Q: What does r2SCAN give for an O atom (bonded to 2 In, 1 Ga and 1 Zn; 3.16 Å from the defect) at an O vacancy holding two H (charge +2; as one H on metal and a hydroxyl; the missing O was bonded to 2 In and 1 Ga; nearest metals Ga at 1.9 Å, In at 2.0 Å, In at 2.3 Å, Ga at 3.3 Å and Zn at 3.6 Å) in amorphous InGaZnO4 (cooled at 3 K/ps) (remark: not checked against measurements; a learned potential made the glass; without the cell's charged background, about 0.2 eV higher per unit of positive charge; with the core hole its sign may differ)?
A: The initial-state O 1s binding energy relative to the average for oxygen in the defect-free film is 0.02 eV and the initial-state O 1s core-level shift (CLS) from the same atom's binding energy in the pristine structure is 0.05 eV.

Q: What does r2SCAN give for monoclinic (P21/c) Hf0.25Zr0.75O2 with Sr on 3.12% of the cation sites and compensating vacancies on 1.56% of the O sites (stress-free, one quasi-random Zr24Hf7SrO63 cell) (remark: not checked against measurements)?
A: The shortest cell edge in the pseudocubic setting is 5.154 angstrom, the pseudocubic lattice parameter bpc, with apc ≤ bpc ≤ cpc is 5.230 angstrom and the maximum pseudocubic lattice parameter is 5.331 angstrom.